Simulation summary

1. amorphous InGaZnO4 (cooled at 270 K/ps), O atom (bonded to 1 In and 2 Ga at 1.86 to 2.22 Å), defect-free, quenched sample 7: r2SCAN with semicore states (remark: such values missed their lab check; a learned potential made the glass) ¹⁷O C_Q 5.58 MHz